Calculated properties

With r²SCAN+rVV10, we obtain for WF6 on the clean bixbyite Y2O3(111) surface (intact molecule, surface coverage 0.52 nm^-2) an energy cost of deforming the surface to its adsorbed geometry of 1.41 eV, a deformation energy of the adsorbate of 3.77 eV, an interaction energy (E_int) of the distorted fragments, adsorbate and surface of -8.40 eV and a non-local dispersion part of the adsorption energy of -0.38 eV.

Calculations on a nitrogen–boron divacancy (V(N)–V(B)) in BN (space group No. 216) (charge -1, spin 1/2, about Cs symmetry, nucleus: B with 4 N at 1.52 to 1.59 Å, 1.52 Å from the atom with the most spin, mean of 2 alike) with PBEsol on HSE06 geometries yield an isotropic ¹¹B hyperfine coupling constant of -10.2 MHz, a dipolar hyperfine coupling T of ¹¹B (A∥ = a_iso + 2T) of 2.17 MHz, a ¹¹B quadrupolar coupling constant CQ of -0.60 MHz and a N↑ − N↓ in the atom's Voronoi cell of 0.001 electrons.

With transition-state theory on HSE06-D3(BJ)//r²SCAN+rVV10, we obtain for GeCl4 adsorbed on non-crystalline SiO2 with 4.1 surface OH groups per square nanometer (1.45 nm² of surface per supercell) (remark: not checked against measurements; one patch of a glass that a learned potential made; the reference surface relaxed to a lower form; the slab has a lower form) an Arrhenius E_des for intact molecular desorption at 250 °C of 0.66 eV, a log10 of the first-order rate constant for molecular desorption in s⁻¹ at 150 °C of 8.0, a log10 of the first-order rate constant for molecular desorption in s⁻¹ at 250 °C of 9.6, a log10 of the first-order rate constant for molecular desorption in s⁻¹ at 350 °C of 10.6 and a log10 of the first-order rate constant for molecular desorption in s⁻¹ at 450 °C of 11.3.

Calculations on orthorhombic Pca2_1 HfO2 with Al and Y on 6.25% and 6.25% of the cation sites and compensating V_O on 3.12% of the O sites (zero pressure, single Hf28Al2Y2O62 SQS realization, uniform (no nucleation or domain walls) switching via Pbcm with through-plane O displacement past the cations) with HSE06 on r²SCAN+rVV10 geometries (remark: not checked against measurements; the polar phase is strongly distorted) yield a ΔEsw (switching barrier) of 187.5 meV per formula unit.

Calculations on the Si(NH2)2(OH)-NHSiH3 + N(CH3)4⁺/OH⁻ reaction in water (Si–N cleavage, silicon nitride cluster model) (3 more waters included explicitly, 1 mol dm⁻³ etchant with its components already associated, proceeds associatively, not by the lowest path found) with ωB97M-V/SMD//B3LYP-D4 (remark: this method missed its lab check; ωB97M-V's Si-N barriers are far below those from measured etch rates) yield a Gibbs free energy barrier at 25 °C (largest rise from the reactants or any preceding minimum) of 59.7 kJ mol⁻¹.

With scalar-relativistic PBE0, we obtain for the Ga–Sn pair (neutral atoms, isolated) (lowest state identified, spin-unrestricted SCF) (remark: unlike r2SCAN's) a N↑ − N↓ at 0.35 Å separation of 3 and a N↑ − N↓ at 2 Å separation of 3.

With scalar-relativistic ωB97M-V, we obtain for the F–Hf pair (neutral atoms, isolated) (most stable electronic state found, E = 0 for the dissociated atoms) (remark: not checked against measurements) an E_int at R = 0.5 Å of 940.7 eV, an E_int at R = 0.6 Å of 511.2 eV and an E_int at R = 0.7 Å of 283.5 eV.

Calculations on PH2 adsorbate on RuAl(100), Al-terminated with rev-vdW-DF2 yield a closest P(ads)–Al(surf) contact of 2.47 Å and an intramolecular P–H bond length of the adsorbed species of 1.43 Å.

With r²SCAN+rVV10, we obtain for Si(100)-(2×1) with one NH2 and one H on each dimer (NH2 all on the same side of the row) and adsorbed N2O (coverage 0.85 per nm², reacted: split into N2 (unbound) and O (on Si), 1 N-O bond opened) (remark: not checked against measurements; other products may be lower) a reactive adsorption energy from the gas (negative if exothermic) of -4.91 eV.

With HSE06 on r²SCAN geometries, we obtain for Ga-site-doped GaAs (F-43m) with 8.1×10²⁰ Sn atoms per cm³ (3.7% of that sublattice) (periodic dopants in the neutral charge state, lattice vectors of the r2SCAN-relaxed undoped host, spin-orbit effects omitted) (remark: not checked against measurements) a conduction valley offset ΔEL from the band edge (undoped host) of 0.405 eV and a change with doping in the height of the L valley above the conduction band edge of 0.007 eV.

Calculations on the second transition structure in the reaction where the NH2O⁻ anion cleaves the Si–N bond of SiF3–NHSiH3 (a molecular model of silicon nitride) in water (3 further explicit waters, etchant at 1 mol/L, associative path; at this point: Si-O forms and Si-N breaks) with ωB97M-V/SMD//B3LYP-D4 yield a Si–N(leaving group) Wiberg bond index of 0.72, an IAO atomic charge at the Si centre of 1.94 e, an intrinsic atomic orbital (IAO) charge of the departing nitrogen of -1.21 e and a Wiberg bond order (WBO) of the forming silicon–oxygen bond of 0.21.

With LAK on r²SCAN geometries, we obtain for a Ga atom (bonded to 4 O; 2.98 Å from the defect) at an O vacancy (charge +2; the missing O was bonded to 1 Ga and 3 Zn; nearest metals Ga at 2.1 Å, Zn at 2.2 Å, Zn at 2.2 Å, Zn at 2.2 Å and Ga at 3.0 Å) in amorphous ternary oxide containing gallium and zinc in a mole ratio of 1 to 1 (remark: such values missed their lab check; a learned potential made the glass; includes a lasting rearrangement of the glass) a ⁷¹Ga NMR quadrupolar coupling parameter C_Q of 12.0 MHz.

Calculations on the coincidence interface of tetragonal MoSi2(110) with N-terminated WC-type TaN(0001) (surface cell ratio 4:9, misorientation 0.1°, ε1 = 2.8% and ε2 = 2.5% in TaN) with RPBE (remark: the same calculation in r2SCAN missed its lab check; an idealized interface; the parted face is only metastable) yield an adhesion energy of 1.86 J/m2 and an ideal work of separation, with no transfer of interfacial atoms between the faces of 2.54 J/m2.

With r²SCAN, we obtain for N on O's site in amorphous In-Ga-Zn oxide (In:Ga:Zn = 2:3:1) (charge -1, as a nitride ion, with N bonded to Ga at 1.96 Å, In at 2.16 Å, Zn at 2.21 Å, In at 2.22 Å, In at 2.52 Å) (remark: a learned potential made the glass) a largest harmonic vibrational wavenumber with only the defect atoms free to move of 597 1/cm and a net atomic charge of that N from Bader analysis of -1.56 e.

With r²SCAN+rVV10 on rev-vdW-DF2 geometries, we obtain for an ordered monolayer of the carboxylic acid C7H6O2 (R-COOH → RCOO* + H*, R = phenyl, H* on a surface anion) on unmodified HfO2(001) in the monoclinic phase (areal density 2.53 nm⁻², 2-molecule supercell) (remark: this kind of calculation missed its lab check; such changes were mostly too negative; includes a rearrangement of the surface) a vacuum level shift ΔE_vac on coating, excluding band bending of -2.04 eV.

With DFT-LDA, we obtain for the antipolar Pbca phase of HfO2 with Mg substituted on 3.12% of the cation sites and 1.56% of the O sites vacant for charge compensation (+3% biaxial strain relative to the polar phase's (001) plane, lowest-energy orientation for this phase, one Hf31MgO63 SQS cell) (remark: not checked against measurements) a minimum pseudocubic lattice parameter of 4.831 Å, an intermediate pseudocubic lattice parameter of 5.124 Å and a longest pseudocubic lattice parameter of 5.329 Å.

Calculations on the gas-phase dissociation SnCl2(NCMe)⁻ (in loosely held pieces) → SnCl(NCMe) + Cl⁻ (NCMe: acetonitrile) with ωB97M-V//ωB97X-D3(BJ) (remark: not checked against measurements) yield a ΔE of dissociation at 0 K of 1.99 eV.

With r²SCAN+rVV10, we obtain for one Li atom on a substrate-free 1H-WS2 single layer with an isolated S vacancy in the upper atomic plane of S (remark: not checked against measurements; the path crosses beside the opening) a penetration barrier from above, relative to the landing site of 5.38 eV and an Ea for penetration of the sheet from below, from the landing site of 5.19 eV.

Calculations on an In atom (bonded to 6 O; 3.19 Å from the defect) at an O vacancy (charge 0; the missing O was bonded to 1 In and 3 Zn; nearest metals In at 1.6 Å, Zn at 1.8 Å, Zn at 2.2 Å, Zn at 2.6 Å and In at 3.2 Å) in glassy InGaZnO4 with HSE06 on r²SCAN geometries (remark: such values missed their lab check, which had only other elements; a learned potential made the glass) yield a C_Q (e²qQ/h) of ¹¹⁵In of -212 MHz.

With ωB97X-D3(BJ), we obtain for gaseous InMe2(OSiH3)⁺ (doublet, cation of: dimethyl(siloxo)indium) a highest spin population of a single coordinated methyl group from Hirshfeld analysis of 0.74 and a Hirshfeld spin population on the siloxo ligand of 0.06.

With r²SCAN+rVV10, we obtain for Nd-doped monoclinic Hf0.5Zr0.5O2 (P21/c) with Nd on 12.5% of cation sites and charge-compensating vacancies on 3.12% of O sites (unstressed, disorder represented by a single Hf14Zr14Nd4O62 quasirandom cell) a monoclinic angle of 98.5 deg and a volume per cation site of 35.75 Å³.

With LDA on PBEsol geometries, we obtain for Al3Lu as a non-crystalline solid (melt-quench model) (remark: a learned potential made the glass) a g(EF) of 0.48 states/(eV atom) and an energy above the Pm-3m crystal of 0.210 eV/atom.

Calculations on the intrinsic stacking fault on (111) in BAs (space group F-43m) (with 2×10²⁰ free holes per cm³) with r²SCAN (remark: not checked against measurements) yield a fault energy per unit area of 56.2 mJ/m².

Calculations on Be-doped wurtzite Al0.67Sc0.33N with 6.25% cation substitution and compensating N vacancies on 2.08% of N sites (unstressed, disorder represented by a single Al29Sc16Be3N47 quasirandom cell) with r²SCAN yield a static dielectric constant in the c-plane, strain-clamped of 9.87 and an εzz (static, z ∥ c) at constant strain of 13.13.